Simulation summary

TaVS5 (tantalum vanadium sulfide) [Pm]
functional: DFT (PBE)
shortest Ta–X distance (X in the first shell): 2.388 Å
largest Ta–ligand distance in the first coordination shell: 2.552 Å

W6AlSi [Pm-3]
functional: DFT-LDA
D(E) averaged from about 0.2 eV below to about 0.2 eV above E_F: 0.460 states/eV per atom

W4Ag intermetallic [I4/m]
functional: WC
D(E) averaged from about 0.2 eV below to about 0.2 eV above E_F: 0.795 states/eV per atom

ordered In0.5Ga0.5P0.75As0.25 [Pmm2], +1% uniaxial strain parallel to [100]
functional: DFT (PBEsol)
cell volume per atom: 23.4 Å³/atom

ordered Mg0.5Hg0.5S5 [C2/m]
functional: HSE06 hybrid DFT
calculated energy gap: 0.83 eV

CuAgCl2 (copper silver chloride) [P-4m2], at p = 4 GPa
functional: DFT (PBEsol)
volumetric strain: -8.733 %

ordered Ta0.5Nb0.5N [Pmma]
functional: PET-OMat-S (machine-learned potential)
arithmetic mean of the Voigt and Reuss shear moduli: 177.6 GPa
polycrystalline Young's modulus (Hill): 453.2 GPa
Hill-averaged Poisson ratio: 0.276
longitudinal sound velocity v_l (polycrystalline): 7.047 km s⁻¹
transverse acoustic velocity v_T in polycrystalline form: 3.918 km s⁻¹
Debye temperature Θ_D from the average sound velocity: 587.1 K

Ag2Ga3 intermetallic [P-3m1]
functional: MACE-MPA-0 (machine-learned potential)
arithmetic mean of the Voigt and Reuss shear moduli: 4.91 GPa
polycrystalline Young's modulus (Hill): 14.33 GPa
single-crystal elastic constant C11: 66.57 GPa
single-crystal elastic constant C12: 55.26 GPa
single-crystal elastic constant C13: 51.16 GPa
single-crystal elastic constant C33: 74.40 GPa